| compound | case | theory | remark | result |
|---|---|---|---|---|
| AlNbO4(001)/SrO(100) heterojunction | - | r2SCAN+rVV10 with HSE06 band edges | - | Ev(AlNbO4) - Ev(SrO) -1.42 eV; Ec(AlNbO4) - Ec(SrO) -1.08 eV |
| TiB2(0001) on top of Pd7Se4(110) | - | r2SCAN+rVV10 | - | work of separation 4.42 J m-2; closest atomic contact across the interface 2.53 Å; contact potential difference Φ(TiB2) − Φ(Pd7Se4) -0.46 eV |
| largely disordered Hf3Os/Al2O3, interfacial oxygen 2 nm⁻² | - | r2SCAN with HSE06 band edges | a learned potential made the glass; doubtful | hole barrier height 4.75 eV |
| Ir(001) on SrF2(110) (fluorite structure) | - | r2SCAN+rVV10 with HSE06 band edges | - | electron barrier height 4.85 eV |
| P-4m2 CdZnTe2(100) [zincblende (110)] on P-4m2 InGaSb2(112) [zincblende (110)], fit 3 | - | r2SCAN+rVV10 with dielectric-dependent hybrid r2SCAN band edges | not checked against measurements | Ev(CdZnTe2) - Ev(InGaSb2) -0.91 eV; Ec(CdZnTe2) - Ec(InGaSb2) 0.84 eV |
| trigonal GeO2(10-11) contacted by Cr2AlC(0001) | - | r2SCAN+rVV10 with HSE06 band edges | this method failed a lab check: a barrier's change between two metals on one substrate | electron barrier height 0.30 eV; hole barrier height 5.13 eV |
| InAs(110) contacted by CoSn2(101) | - | r2SCAN+rVV10 with HSE06 band edges | this method failed a lab check: a barrier's change between two metals on one substrate | electron barrier height -0.45 eV; hole barrier height 0.74 eV |
| InN(11-20)/Mg2SiO4(101) heterojunction | - | r2SCAN+rVV10 with HSE06 band edges | - | Ev(InN) - Ev(Mg2SiO4) 2.02 eV; Ec(InN) - Ec(Mg2SiO4) -4.07 eV |
| antimony substituting for nitrogen at the Pd(001)/GaN(0001) interface | 1.42×10¹⁴ per cm² | HSE06 | a coarse k-mesh; a lone dopant may differ; an idealized interface; the same calculation in r2SCAN failed its lab check on Si and Ge | ΔSBH for electrons (doped − undoped) -0.38 eV |
| ScZn/α-Ga2O3(0001) Schottky junction | - | r2SCAN with HSE06 band edges | this method failed its lab check | electron barrier height -0.15 eV; hole barrier height 4.78 eV |
| AlP(110) on top of AlGaAs2(100) [zincblende (110)], lattice match 3 | - | r2SCAN+rVV10 | - | work of separation 1.18 J m-2; minimum atom–atom separation across the interface 2.36 Å; interface dipole Δ 0.13 eV |
| β-AlIn0.25Ga0.75O3/β-(Al0.375Ga0.625)2O3 interface on a (001) β-Al1.25Ga0.75O3 substrate | - | a dielectric-dependent hybrid+SOC | - | Ec(β-(Al0.375Ga0.625)2O3) - Ec(β-AlIn0.25Ga0.75O3) 0.230 eV; calculated band gap Eg of β-AlIn0.25Ga0.75O3 5.860 eV; calculated band gap Eg of β-(Al0.375Ga0.625)2O3 6.058 eV |